crystal	system	theory	remark	result
cyclo[CCH(O)CH2CHCHCH]* + * → cyclo[CCH(O)CHCHCHCH]* + H* over Ru(10-11)	-	harmonic transition-state theory on optB88-vdW//rev-vdW-DF2	the same calculation in rev-vdW-DF2 missed its lab check on barriers	log10 of the forward rate constant in s⁻¹ (200 °C) 8.9; log10 of the forward rate constant in s⁻¹ (300 °C) 9.6; log10 of the forward rate constant in s⁻¹ (400 °C) 10.1; log10 of the backward rate constant in s⁻¹ (300 °C, per site at unit coverages) 5.1
reaction cyclo[CH(SiH3)CHCHCHCH]* → (Cp)* + SiH3* on Ni/Si-terminated NiSi(111)	-	harmonic transition-state theory on RPBE//rev-vdW-DF2	a much lower path may exist; the saddle is mainly another motion than the bond's breaking	log10 of the forward rate constant in s⁻¹ (200 °C) -4.4; log10 of the forward rate constant in s⁻¹ (300 °C) -1.3; log10 of the forward rate constant in s⁻¹ (400 °C) 0.9; log10 of the backward rate constant in s⁻¹ (300 °C, per site at unit coverages) -8.7; log10 of the reaction probability per collision from the gas (300 °C) -16.2
Al(CH3CH(CH2)CH3)F(ad) dissociation to AlF(ad) + CH3CH(CH2)CH3(ad) over RuAl(100) with Al termination	-	harmonic transition-state theory on RPBE//rev-vdW-DF2	-	log10 of the forward rate constant in s⁻¹ (200 °C) 3.6; log10 of the forward rate constant in s⁻¹ (300 °C) 5.2; log10 of the forward rate constant in s⁻¹ (400 °C) 6.3; log10 of the backward rate constant in s⁻¹ (300 °C, per site at unit coverages) 7.4
the reaction Al(C2H5)2Br* → Al(C2H5)Br* + C2H5* on Al-terminated γ-TiAl(110)	-	harmonic transition-state theory on r²SCAN+rVV10//rev-vdW-DF2	the same calculation in rev-vdW-DF2 missed its lab check on barriers; no saddle, as the path falls straight to the products; the slab's lower magnetic state isn't used	log10 of the forward rate constant in s⁻¹ (200 °C) 12.4; log10 of the forward rate constant in s⁻¹ (300 °C) 12.4; log10 of the forward rate constant in s⁻¹ (400 °C) 12.4; log10 of the backward rate constant in s⁻¹ (300 °C, per site at unit coverages) 11.6; log10 of the reaction probability per collision from the gas (300 °C) 0.0
the reaction Hf(N(CH3)2)3N* → Hf(N(CH3)2)2N* + N(CH3)2* on Hf/N-terminated HfN(100)	-	harmonic transition-state theory on optB88-vdW//rev-vdW-DF2	the same calculation in rev-vdW-DF2 missed its lab check on barriers; the program warned about an electronic state	log10 of the forward rate constant in s⁻¹ (200 °C) 1.2; log10 of the forward rate constant in s⁻¹ (300 °C) 3.3; log10 of the forward rate constant in s⁻¹ (400 °C) 4.8; log10 of the backward rate constant in s⁻¹ (300 °C, per site at unit coverages) 4.2
*CCHCHCHCHC + *O → *CCHCHCCHC + *OH on Rh(111)	-	harmonic transition-state theory on optB88-vdW//rev-vdW-DF2	the same calculation in rev-vdW-DF2 missed its lab check on barriers	log10 of the forward rate constant in s⁻¹ (200 °C, per site at unit coverages) 0.6; log10 of the forward rate constant in s⁻¹ (300 °C, per site at unit coverages) 2.9; log10 of the forward rate constant in s⁻¹ (400 °C, per site at unit coverages) 4.5; log10 of the backward rate constant in s⁻¹ (300 °C, per site at unit coverages) 6.5
reaction MoCp(CO)2(NO)* → MoCp(CO)2* + NO* on Mo(110) precovered with 11.4 H per nm²	slab area 1.75 × 10⁻¹⁴ cm² per cell	harmonic transition-state theory on RPBE//rev-vdW-DF2	an adsorbed state may be short-lived; only an estimate, as no saddle converged; may be too fast, as any rise to the separated fragments isn't counted	log10 of the forward rate constant in s⁻¹ (200 °C) 5.8; log10 of the forward rate constant in s⁻¹ (300 °C) 7.1; log10 of the forward rate constant in s⁻¹ (400 °C) 8.0
reaction Ir(CH2CHCHCH2)(Cp)* + O* → Ir(CH2CHCCH2)(Cp)* + OH* on Ir(211)	-	harmonic transition-state theory on RPBE//rev-vdW-DF2	the barrier may be far too high, as the path may not begin at the reactant's lowest pose	log10 of the forward rate constant in s⁻¹ (200 °C, per site at unit coverages) -5.9; log10 of the forward rate constant in s⁻¹ (300 °C, per site at unit coverages) -2.4; log10 of the forward rate constant in s⁻¹ (400 °C, per site at unit coverages) 0.0; log10 of the backward rate constant in s⁻¹ (300 °C, per site at unit coverages) -12.0
Al(C2H5)3Cl* dissociation to Al(C2H5)2Cl* + C2H5* on Al3Ti(110)-Al	-	harmonic transition-state theory on optB88-vdW//rev-vdW-DF2	the same calculation in rev-vdW-DF2 missed its lab check on barriers; an earlier saddle may be higher; only an estimate, as no saddle converged; further bonds break past the saddle	log10 of the forward rate constant in s⁻¹ (200 °C) 9.9; log10 of the forward rate constant in s⁻¹ (300 °C) 10.4; log10 of the forward rate constant in s⁻¹ (400 °C) 10.7; log10 of the backward rate constant in s⁻¹ (300 °C, per site at unit coverages) 8.1
the reaction Mo((CH3)3CN)2(N(CH3)2)2(NH)* → Mo((CH3)3CN)2(HN(CH3)2)(N(CH3)2)N* on Mo/N-terminated β-Mo2N(001)	-	harmonic transition-state theory on rev-vdW-DF2	this method missed its lab check on barriers; further bonds break past the saddle	log10 of the forward rate constant in s⁻¹ (200 °C) 4.7; log10 of the forward rate constant in s⁻¹ (300 °C) 6.1; log10 of the forward rate constant in s⁻¹ (400 °C) 7.0; log10 of the backward rate constant in s⁻¹ (300 °C) 7.3
the reaction NH* + O* → OH* + N* on Co/Si-terminated CoSi(100)	-	harmonic transition-state theory on rev-vdW-DF2	this method missed its lab check on barriers	log10 of the forward rate constant in s⁻¹ (200 °C, per site at unit coverages) 3.5; log10 of the forward rate constant in s⁻¹ (300 °C, per site at unit coverages) 5.2; log10 of the forward rate constant in s⁻¹ (400 °C, per site at unit coverages) 6.4; log10 of the backward rate constant in s⁻¹ (300 °C, per site at unit coverages) 8.9
SiCl3CH3* dissociation to CH3* + SiCl3* on NiSi2(111)-Si	-	harmonic transition-state theory on rev-vdW-DF2	this method missed its lab check on barriers	log10 of the forward rate constant in s⁻¹ (200 °C) -6.1; log10 of the forward rate constant in s⁻¹ (300 °C) -2.8; log10 of the forward rate constant in s⁻¹ (400 °C) -0.4; log10 of the backward rate constant in s⁻¹ (300 °C, per site at unit coverages) -9.2; log10 of the reaction probability per collision from the gas (300 °C) -15.7